DFT results

At the BLYP level, BeCd4Se3Te2 (Imm2) (at p = 3 GPa) shows a calculated lowest direct band-gap energy E_dir of 0.647 eV.
According to PET-MAD-S 1.6 (machine-learned potential), strontium orthogermanate (I4/mmm) (+2% (001) biaxial strain) has a volume per atom of 13 Å3/atom.
At the DFT-PBEsol level, Na2Ga2OSe3 (C2) shows a calculated lowest direct band-gap energy E_dir of 1.900 eV.
According to HISS, KLi2SbS4 (I-42m) ([110]–[001] shear strain: +4.5%) has a calculated lowest direct band-gap energy E_dir of 3.757 eV.